Simulation summary

r²SCAN run on InGaZnO4 in the amorphous state, In atom (bonded to 5 O; 3.03 Å from the defect) at interstitial H (charge -1; as H on metal; nearest metals Zn at 1.7 Å, Ga at 1.9 Å, In at 3.0 Å, In at 3.3 Å and Zn at 3.4 Å) (remark: such values missed their lab check, which had only other elements; a learned potential made the glass; usually not the lowest form at this charge) finished: ¹¹⁵In NMR quadrupolar coupling parameter C_Q = 211 MHz, η (EFG) = 0.73
rev-vdW-DF2 run on reaction Co(CH2CHCH2)(CO)3(g) + 2 SiH3N(CH3)2(g) → CoSi2(s) + CH3CHCH2(g) + 2 HN(CH3)2(g) + 3 CO(g) + 3/2 H2(g) (remark: this method missed its lab check, putting depositions too far uphill) finished: electronic energy change of the reaction, ΔE = 0.78 eV, reaction free energy at 200 °C with each gas at 1 bar = -2.05 eV, reaction free energy at 300 °C with each gas at 1 bar = -2.63 eV, reaction free energy at 400 °C with each gas at 1 bar = -3.20 eV
rev-vdW-DF2 run on surface step Ir(CH2CHCH2)3* + O* → Ir(CH2CHCH2)2* + CH2CH(CH2)O* on the (211) face of iridium (remark: this method missed its lab check; the path may rise further; a much lower path may exist; only an estimate, as no saddle converged; further bonds break past the saddle) finished: Ea relative to separately adsorbed reactants = 5.69 eV
r2SCAN with HSE06 band edges run on c-In2O3, Sn(In), at the 8a Wyckoff position, CN = 6 (O), d_avg = 2.18 Å, growth conditions most favourable for incorporation, Δμ(Sn) = 0 eV, Δμ(In) = -0.42 eV, zero = pure element (remark: not checked against measurements) finished: energy of formation for net charge +1 with the electron chemical potential at the VBM = -3.10 eV, formation energy for EF in the middle of the band gap = -1.79 eV
r2SCAN+rVV10 run on wurtzite AlN with Ca on 8.33% of the cation sites and O on 8.33% of the anion sites, stress-free, one quasi-random Al44Ca4N44O4 cell finished: c-axis longitudinal acoustic velocity with piezoelectric stiffening = 10.39 km s⁻¹
RPBE//r2SCAN+rVV10 run on α-cristobalite SiO2(101) with 4.9 single Si-OH groups per nm², reaction O-H* + B2H6 → O-B2H5* + H2 (first ligand exchange), surface cell area 1.63 nm² (remark: not checked against measurements) finished: adsorption energy before reaction, E(adsorbed) − E(separated) = 0.12 eV, reaction energy for the lowest-energy site found, between separated reactants and separated products = -0.53 eV
CCSD(T)//ωB97X-D3(BJ) run on the gas-phase protolysis MoO2F2 + CH3OH → MoO2(CH3O)F + HF (remark: the same calculation in ωB97M-V missed its lab check on transition metals' reaction enthalpies) finished: reaction enthalpy ΔHr (298 K) = -1.7 kJ/mol
r²SCAN run on an O vacancy near the interface of amorphous Al2O3 on amorphous SiO2, 4.1 Å into the amorphous Al2O3 from interface 2, at a site bonded to 3 Al (remark: one site in one model; includes a wider rearrangement of the stack; the carrier is trapped on other atoms nearby; not converged with the cell's size; an unsure charge correction; a lower structure may be missing; the same calculation in HSE06 missed its lab check) finished: disproportionation energy U_eff for 2 D^q → D^(q+1) + D^(q−1), q = +1 = -0.07 eV
r2SCAN + spin-orbit coupling + Boltzmann transport run on D023 Al3Zr in I4/mmm, D023 structure (remark: the same calculation in r2SCAN missed its lab check) finished: electrical resistivity due to phonon scattering at 295 K, current along a = 8.37 μΩ cm, ρph along the c axis at 295 K = 16.5 μΩ cm, average electrical resistivity over crystal directions at 295 K, phonon scattering only = 10.0 μΩ cm
PBEsol run on WSi2 in #139, C11b, [100](013) shear, all other σij = 0 finished: Cauchy shear stress τ under 1.4% shear deformation = 2.97 GPa, Cauchy shear stress τ under 3.5% shear deformation = 7.38 GPa, Cauchy shear stress τ under 7% shear deformation = 14.3 GPa, Cauchy shear stress τ under 10.5% shear deformation = 20.3 GPa, Cauchy shear stress τ under 14% shear deformation = 25.2 GPa, Cauchy shear stress τ under 17.5% shear deformation = 28.4 GPa
r2SCAN+rVV10 run on a single Cu adatom on Co(0001) with Si in a quarter of its top layer (remark: not checked against measurements; the added element's arrangement is assumed) finished: minimum activation energy for surface diffusion by hopping = 0.144 eV
ωB97M-V//r2SCAN+rVV10 run on MeSH adsorbed on Si(100)-(2×1), with one OH and one H on each dimer, and every OH on the same side of the row, molecular adsorption, coverage 0.85 nm⁻² (remark: not checked against measurements) finished: Ead (negative values indicate attraction to the surface) = -0.46 eV
r2SCAN+rVV10//rev-vdW-DF2 run on CH3C(O)2CC(CH2)O* on Mo(111) (remark: the same calculation in rev-vdW-DF2 missed its lab check) finished: formation energy taking CH4(g), H2O(g) and H2(g) as reference states = 2.69 eV
ωB97M-V/C-PCM//B3LYP-D4 run on hydrolytic B-O cleavage of BF2-OSi(OH)3 (a cluster representing borosilicate glass) by aqueous acid (H3O⁺), associative pathway, 3 additional explicit waters, etchant concentration 1 mol/L (remark: this method missed its lab check; no saddle was found, so a constrained structure stands in for it; probably too high, as the hydronium must stay beside the bond) finished: G(TS3, B-O breaking + H transfer) − G(separated reactants) at 25 °C = 59.6 kJ/mol
ωB97M-V//ωB97X-D3(BJ) run on gaseous TaCl(OEt), name: chloro(ethoxo)tantalum (remark: a ground state's spin is unsure; spin-contaminated) finished: electronic energy difference E(quartet) − E(doublet) = 0.17 eV
B3LYP-D4/C-PCM with no outer waters run on [Ge(C6H4O2)2(H2O)2] (solvent: water), octahedral, singlet, ligand bound by 4 phenolic O; ligand, in any protonation state: catecholate finished: length of the O–H bond to the most positive H atom = 0.974 Å, ZPE correction = 594.5 kJ/mol, CN(Ge) = 6